First-principles data

Cl-doped cubic ZnS (F-43m) with 3.12% of the S sites substituted (8.0×10²⁰ cm⁻³), neutral dopants in a periodic supercell, undoped r2SCAN lattice parameters, without SOC / DFT (r2SCAN) (remark: the same calculation in HSE06 missed its lab check; the sampled k-points may miss some valleys) / optical gap widening in a charged cell of the undoped host with as many extra electrons and a uniform positive background 1.101 eV / electron optical mass in the jellium-doped pure host at equal carrier density 0.454 mₑ / unscreened plasma energy Ep of the undoped host with an equal conduction-electron density on a uniform positive background 1.56 eV
a-Zr2Al2O7, one Kr atom, most stable location in one simulation box, center-to-nearest-atom distance in undisturbed glass: 1.58 Å, shortest contact: Kr···O 2.58 Å / rev-vdW-DF2 on r²SCAN+rVV10 geometries (remark: not checked against measurements; a learned potential made the glass; bonds of the glass change) / binding energy of the dissolved species in the host (free gas as zero, negative if bound) 3.10 eV
gas-phase protolysis Ru(CH2CHCH2)2(cod) + HCOOH → Ru(CH2CHCH2)(HCOO)(cod) + CH3CHCH2, cod: 1,5-cyclooctadiene / PBE0-D3(BJ)//ωB97X-D3(BJ) (remark: the same calculation in ωB97M-V missed its lab check on transition metals' reaction enthalpies) / enthalpy of reaction at 298 K -18.6 kJ/mol
AlN(10-10) slab with a single H adsorbed on every top-layer N and a single NH2 on every top-layer Al, band of the Al-N stretch of NH bonded to Al and Mo (mixed with the Mo-N stretch of NH bonded to Al and Mo; one mode per cell) at the reacting site after the step N-H* + MoO2Cl2 → N-MoO2Cl* + HCl, lateral cell size 0.9 nm² / rev-vdW-DF2 (remark: the product may have lower forms) / average length of the bonds undergoing the stretching vibration 1.856 Å
an As vacancy with added 2 F near the interface of Al2O3 on As-terminated GaAs(001), 0.7 Å into the GaAs from interface 1, the upper As-terminated (001) face of GaAs against Al2O3 / HISS (remark: one site in one model; a metastable level in HSE06; the same calculation in HSE06 missed its lab check) / 0/-1 CTL relative to the GaAs VBM 0.93 eV
a-In-Ga-O (cation ratio In:Ga = 1:1), O atom (bonded to 3 In and 1 Ga at 1.86 to 2.35 Å), undefected host, quenched structure no. 8 / LAK on r²SCAN geometries (remark: such values missed their lab check; a learned potential made the glass; the sign means little, as η is near 1) / NQCC C_Q for ¹⁷O 1.87 MHz
interstitial H near the interface of orthorhombic HfO2(100) on amorphous SiO2, 2.8 Å into the amorphous SiO2 from interface 2, bonded to 1 O at charge +1, bonded to 1 Hf + 1 Si at charge -1 / DFT (r2SCAN) (remark: one site in one model; its depth differs with its charge; the same calculation in HSE06 missed its lab check) / Et − EV (+1/-1, o-HfO2) 3.49 eV
the gas-phase ligand exchange PtF6 + In(CH3)3 → Pt(CH3)F5 + In(CH3)2F / r²SCAN-D4//ωB97X-D3(BJ) (remark: not checked against measurements; one step's saddle wasn't found in DFT; strong spin-orbit coupling is left out) / enthalpy of the transition state at 298 K relative to the separated reactants for step 2 of 2 on the triplet pathway -269.6 kJ/mol
hydroxylated monoclinic HfO2(001), with 7.6 bridging OH per nm², band of the Hf-O stretch of O bonded to three Hf (mixed with the antisymmetric Hf-O stretch of OH bonded to two Hf; antisymmetric Hf-O stretch of O bonded to three Hf; the higher in wavenumber of 2 such; one mode per cell) at the reacting site after the step O-H* + O-HfCl3* → (O)2HfCl2* + HCl (earlier: HfCl4 binds at O-H and loses Cl as HCl; one surface proton had also moved), 1.1 nm² cell / DFT (PBEsol) (remark: not checked against measurements; the product may have lower forms; less sure, as it couples to atoms that were held) / per-cell infrared absorption intensity for light polarized normal to the surface 2.9 km/mol
Br/Si(100)-(2×1) with Br-Si-Si-Br dimers, etch step (*Si)2(*SiBr)SiBr + H2O(g) + H2O(g) → (*Si)2(*SiBr)Si(OH) + HBr(g) + H2O(g) (H2O replacing Br, with a second H2O as the proton's relay), periodic slab with a lateral area of 1.18 nm² / r²SCAN+rVV10 (remark: not checked against measurements) / energy of co-adsorption of both molecules prior to reaction (exothermic negative) -0.63 eV / relative energy of the separated products (separated reactants = 0) 0.12 eV / final-state energy relative to the separated reactants (products still adsorbed) -0.72 eV / product desorption energy (total for both gas molecules) 0.84 eV
a-In-Zn-O (cation ratio In:Zn = 5:1), In atom (bonded to 5 O at 2.05 to 2.20 Å), undefected host, quenched structure no. 3 / r²SCAN with semicore states (remark: such values missed their lab check, which had only other elements; a learned potential made the glass; the sign means little, as η is near 1) / ¹¹⁵In quadrupolar coupling constant C_Q 166 MHz
single Hf adatom on 1L h-BN / DFT (PBEsol) (remark: the same calculation in r2SCAN+rVV10 missed its lab check on barriers) / adatom migration barrier for hopping in the most favorable direction 0.192 eV
oxidation by aqueous H2O2 of the Si–Si bond in silicon modeled as a SiH(SiH3)2–SiH3 cluster, 4 more waters included explicitly, 1 mol dm⁻³ etchant, oxidation proceeds stepwise / PBE0-D3(BJ)/SMD//B3LYP-D4 (remark: this method missed its lab check; the change with temperature is unreliable) / log₁₀(k_TST/s⁻¹) per bond (80 °C, [etchant] = 1 M) -6.5
Pca2_1 Hf0.5Zr0.5O2(111) ferroelectric capacitor with Ir(111) electrodes under short-circuit boundary conditions, 6 cation planes thick, ordered alloy, fcc Ir strained to fit the film, abrupt single-domain model, polarization counted from cubic fluorite, with 1/2 O removed and 1/2 N added for each outermost cation at its top interface, at the top electrode / r²SCAN+rVV10 (remark: this method missed its lab check; includes any change in the interface's bonding) / change in the interfacial barrier EC − EF on ferroelectric switching (P away from minus toward the electrode) 0.25 eV / effective interfacial screening length 0.036 Å
initially clean α-Al2O3(1-102) surface after adsorption of 6.6 HBr molecules per nm², lateral cell area of 1.22 nm² / r²SCAN+rVV10 (remark: a rebuilt layer, which a real surface needn't reach) / valence band maximum of the slab's upper half relative to vacuum -7.27 eV / LUMO level of the upper half of the slab relative to vacuum -2.47 eV
sublimation Ga2(CH2SiMe3)4(dmae)2(s) → Ga2(CH2SiMe3)4(dmae)2(g) (CH2SiMe3 has SMILES C[Si](C)(C)[CH2-]), molecular solid in C2/c, primitive cell of 2 formula units, assumed to pack like the corresponding indium compound / r²SCAN+rVV10//rev-vdW-DF2 (remark: the same calculation in rev-vdW-DF2 missed its lab check on differences between like compounds) / electronic energy change on sublimation (no vibrational terms) 172.8 kJ/mol / sublimation enthalpy at 298 K, estimated as the static lattice energy magnitude minus 2RT 167.8 kJ/mol
gaseous Cu(thd)2, name: bis(2,2,6,6-tetramethyl-3,5-heptanedionato)copper / ωB97M-V without VV10//ωB97X-D3(BJ) (remark: not checked against measurements) / mean static electronic polarisability 47.3 Å3
AlH2I* → AlHI* + H* on the Al-terminated D0₂₃ ZrAl3(110) surface / RPBE//rev-vdW-DF2 / transition-state energy relative to the adsorbed reactant 0.35 eV / apparent activation energy relative to the gas-phase reactant -1.42 eV
oxygen vacancy near the interface between a HfO2/SiO2 stack and Si0.75Ge0.25(001) strained to the silicon lattice, 2.6 Å into the amorphous SiO2 from interface 1, the upper (001) face of Si0.75Ge0.25 against SiO2, total charge 0, reaction: among the atoms of Si-Si + a free H atom, a step that breaks Si-H and forms Si-Si and Si-H / DFT (r2SCAN) (remark: one path at one site in one model; a more direct path may be much lower; the start was held apart, and is no minimum; only H's modes are counted, with one too many at the saddle; not checked against measurements) / zero-point vibrational energy (ZPVE) correction to the forward barrier height, with H -0.035 eV / zero-point energy of the transition state minus that of the reactant state, with deuterium -0.025 eV / ZPE correction to the reverse activation energy (H) -0.032 eV / zero-point shift of the backward barrier, ²H -0.023 eV / ZPE(final state) − ZPE(initial state), H isotope -0.003 eV / change in reaction energy due to zero-point energy, deuterated -0.002 eV
gaseous Se(OH)(OtBu), name: (tert-butoxo)(hydroxo)selenium / ωB97M-V//ωB97X-D3(BJ) (remark: not checked against measurements) / ionisation energy (vertical) 8.56 eV / adiabatic ionisation potential (AIP) 8.07 eV / AEA 0.70 eV
a-In-Zn-O (cation ratio In:Zn = 2:1), O atom (bonded to 3 In; 3.99 Å from the defect) at an O vacancy (charge +2; the missing O was bonded to 3 In; nearest metals In at 2.0 Å, In at 2.3 Å, Zn at 3.3 Å, In at 3.3 Å and In at 3.6 Å) / DFT (r2SCAN) (remark: not checked against measurements; a learned potential made the glass; the structure isn't a minimum in HSE06; includes a lasting rearrangement of the glass; without the cell's charged background, about 0.2 eV higher per unit of positive charge; with the core hole its sign may differ) / initial-state contribution to the O 1s binding energy shift from the average over O atoms in the defect-free film -0.41 eV / change in the atom's initial-state O 1s binding energy on introducing the defect -0.23 eV
HI adsorbed on Ru(0001) precovered with 3.1 Me-amd per nm², 1.59 nm² cell, Me-amd: N,N'-dimethylacetamidinate / rev-vdW-DF2 (remark: this method missed its lab check on clean surfaces; an adsorbed state may be short-lived; the clean surface's cell may differ in width; it binds differently on the clean surface) / shift in adsorption energy vs. the clean surface (positive if weaker) 0.48 eV
SiHMe3 adsorbed on GaN(0001), with NH2 on three in four of the top Ga atoms and NH3 on the rest, molecular adsorption, coverage 0.95 nm⁻² / RPBE-D3//r²SCAN+rVV10 (remark: not checked against measurements; the slab has an unscreened polarization field) / E_ads (negative for stable adsorption) -0.37 eV
low quartz (SiO2), F on the O site next to Sn on the Si site, total magnetic moment 1 μB for q = 0 and 0 μB for q = -1, metastable configuration at q = 0 / DFT (r2SCAN) (remark: it has rearranged away from the named sites; one vibration describes it poorly; such barriers missed their lab check, and real ones can be far lower) / classical activation energy for electron capture at charge 0, from the CC diagram 0.88 eV / ΔEb for e⁻ capture (Marcus), initial charge state 0 0.57 eV / classical barrier to hole trapping by the defect in charge state -1, from configuration-coordinate curves 1.85 eV / nonradiative hole capture barrier in the Marcus approximation, charge state -1 before capture 0.71 eV